With DFT-r2SCAN, we obtain for a sheet of H2P2ZrO6 [P-3, trigonal] (1 layer) an electron effective mass of 1.19 mₑ.
With DFT-PBEsol, we obtain for Ti4Cu2Al3Pt [Amm2] a mass density of 6.778 g/cm³, a mean nearest-neighbour distance of 2.665 Å, a lattice constant a of 3.941 Å, a lattice parameter b of 3.941 Å, a lattice parameter c of 18.76 Å and an average nearest-neighbor distance around Al (CN = 12) of 2.735 Å.
Calculations on CoPd2Ni5 [Immm, orthorhombic] with DFT-PBEsol (remark: without LO-TO splitting) yield a highest Γ-point phonon frequency of 294 cm-1.
With PET-MAD-S 1.6 (machine-learned potential), we obtain for a neutral Mo vacancy in Hf2MoGa5 [I4/mmm] (32-atom cell, from the pure elements) a defect formation energy of -0.04 eV.
Calculations on Ag4TeSeS4 [Cm, monoclinic] with DFT-PBEsol yield a ΔHf of -0.03 eV atom⁻¹.
With SevenNet-0 (machine-learned potential), we obtain for Nb2TeSe5 [Pm, monoclinic] (remark: doubtful: it includes the strain energy of another functional's geometry) a ΔHf of -0.60 eV atom⁻¹.
Calculations on Ti6Sn2Pt [P-62m] with optB86b-vdW yield a D(E) averaged from about 0.4 eV below to about 0.4 eV above EF of 1.094 states/eV per atom.
Calculations on a (10-10) slab of LiSnS2 [R-3m, rhombohedral] (5.4 Å film) with DFT-HSE06 yield a theoretical energy band gap of 0.00 eV.
Calculations on CmO [Fm-3m] with WC (remark: not the ground state) yield a magnetization M of 3.24 μ_B/atom.
Calculations on Rb2VCl4Br2 [I4/mmm] with r2SCAN+D3(BJ)-ATM yield a D(E) averaged from about 0.2 eV below to about 0.2 eV above EF of 0.509 states/eV per atom, a spin polarization near the Fermi level of 100 % and a max. atomic spin moment ms of 1.076 μB.
With vdW-DF-cx, we obtain for ScInCrWO8 [P3m1, trigonal] (remark: doubtful: it includes the strain energy of another functional's geometry) a ΔHf of -2.31 eV atom⁻¹.
With DFT-PBEsol, we obtain for IrCuIn4 [Fmmm, orthorhombic] a D(E) averaged from about 0.4 eV below to about 0.4 eV above EF of 0.511 states/eV per atom.
With r2SCAN+rVV10, we obtain for a neutral vanadium-on-scandium antisite in ScV3B8 [P6/mmm, hexagonal] (48-atom cell, from the pure elements) (remark: doubtful: it includes the strain energy of another functional's geometry) a defect formation energy of 1.11 eV.
With DFT-HSE06, we obtain for Mg7Sc7PSe13 [R3] a D(E) averaged from about 0.4 eV below to about 0.4 eV above EF of 0.424 states/eV per atom.
Calculations on substitutional antimony on the silicon site in copper zinc silicon sulfide (Cu2ZnSiS4) [Pmn2_1, orthorhombic] (1 in 4) with DFT-HSE06 yield a theoretical widest DOS gap near the Fermi level EF of 1.062 eV, a theoretical energy separation between the highest filled and lowest empty states of 0.669 eV, a M_tot per cell of 1 μB and a max. atomic spin moment ms of 0.160 μB. In experiments on undoped Cu2ZnSiS4 (orthorhombic, wurtzite-derived, Pmn21), the band gap is 3.04 eV.
With rev-vdW-DF2, we obtain for a neutral Se vacancy in NbMoS2Se2 [P-6m2] (24-atom cell, from the pure elements) a defect formation energy of 3.01 eV.
With DFT-r2SCAN, we obtain for a (001) slab of mercury selenide (HgSe) [Pmmn, orthorhombic] (6.4 Å film) a theoretical lowest direct bandgap of 0.477 eV. In the lab, bulk HgSe (F-43m) shows a band gap of 0.0 eV (zero-gap material).
With DFT-r2SCAN, we obtain for a (100) film of NbPt6Ni2 (about 11 Å thick (on the ordered crystal's own axes), with Au for the outermost Pt) a D(E) averaged from about 0.2 eV below to about 0.2 eV above EF of 0.773 states/eV per atom.
Calculations on Sc6InN7 [I4/mmm, tetragonal] with SevenNet-l3i5 (machine-learned potential) yield a G_VRH of 123.4 GPa, a VRH-averaged elastic modulus E of 305.1 GPa, an elastic stiffness constant C11 of 368.9 GPa, an elastic stiffness constant C12 of 99.37 GPa, an elastic stiffness constant C13 of 116.3 GPa and an elastic stiffness constant C33 of 335.5 GPa.
Calculations on S substituting for As (site 4 of 5) in In7GaAs5Sb3 [Pm] (1 in 10) with DFT-HSE06 (remark: doubtful) yield a ΔE_sub of 0.23 eV.
With r2SCAN0, we obtain for In7P5As2 [I-4m2, tetragonal] a theoretical widest DOS gap near the Fermi level EF of 1.989 eV and a theoretical energy separation between the highest filled and lowest empty states of 1.989 eV.
With DFT-r2SCAN, we obtain for a (100) slab of Ag9Cu [C2/m, monoclinic] (9.9 Å film) a theoretical energy band gap of 0.00 eV.
With DFT-r2SCAN, we obtain for a neutral rhenium-site vacancy in a sheet of ZrReS4 (36-atom cell) a work function of 5.97 eV.
Calculations on substitutional hafnium on the niobium site in TiNbWAl9 [Cm, monoclinic] (1 in 5) with DFT-HSE06 yield a ΔE_sub of 0.51 eV.
Calculations on a neutral antimony-site vacancy in L21 MnNi2Sb (32-atom cell) with DFT-PBEsol yield a mean outward displacement of first-shell atoms from the defect site of -0.205 Å and a largest atomic shift in the host crystal of 0.205 Å.
Calculations on a neutral nickel-on-manganese antisite in MnNi2Zn [Fm-3m, cubic] (32-atom cell) with DFT-r2SCAN yield a D(E) averaged from about 0.4 eV below to about 0.4 eV above EF of 0.402 states/eV per atom, a spin polarization near the Fermi level of -18.28 %, a M_tot per cell of 36.37 μB and a max. atomic spin moment ms of 3.749 μB.
Calculations on substitutional arsenic on the phosphorus site in Ga2PSb [I-42d, tetragonal] (1 in 10) with rev-vdW-DF2 (remark: doubtful: it includes the strain energy of another functional's geometry) yield a ΔE_sub of 0.14 eV.
With WC, we obtain for Al2PAs [I-42d, tetragonal] a hole conductivity effective mass (directional harmonic mean) of 0.282 mₑ.
Calculations on substitutional ruthenium on the iron site in ScFe4P2 [P4_2/mnm, tetragonal] (1 in 16) with DFT-r2SCAN yield a D(E) averaged from about 0.4 eV below to about 0.4 eV above EF of 0.588 states/eV per atom, a spin polarization near the Fermi level of -22.54 %, a M_tot per cell of 35.94 μB and a max. atomic spin moment ms of 2.684 μB.
With DFT (LDA), we obtain for Cr2MoVN4 [P-6m2] a D(E) averaged from about 0.4 eV below to about 0.4 eV above EF of 0.550 states/eV per atom.
Calculations on Zr4S5SeTe2 [Pm, monoclinic] with DFT (LDA) yield a D(E) averaged from about 0.4 eV below to about 0.4 eV above EF of 0.210 states/eV per atom.
With DFT-r2SCAN, we obtain for a (111) slab of molybdenum dioxide (MoO2) [Fm-3m, cubic] (8.5 Å film) (remark: doubtful: two programs disagree under PBEsol) a surface energy of 1.26 J m⁻².